DFT results

Sc2In3Ga3N8 in #156 by PET-OMAD-S (machine-learned potential) -> formation energy per atom -0.62 eV/atom
BaPdGaSi2 in #107 by GGA-PBEsol -> formation energy per atom -0.58 eV/atom
HgPb2Sn2Te5 in Imm2 by HSE -> formation energy per atom -0.29 eV/atom
TiAl in Pnma by BEEF-vdW -> formation energy per atom -0.39 eV/atom [lab value: TiAl (P4/mmm): formation enthalpy -75 kJ/mol (298 K)]
Ta3TiW4 in #65 by r2SCAN+D3(BJ)-ATM -> formation energy per atom -0.04 eV/atom
Cs5RbCl2Br4 in C2/m by LDA (remark: doubtful: it includes the strain energy of another functional's geometry) -> formation energy per atom -2.02 eV/atom
BiGaO3 in #54 by r2SCAN+D3(BJ)-ATM -> formation energy per atom -1.71 eV/atom
NaVNiAs2 in #119 by r²SCAN -> formation energy per atom -0.50 eV/atom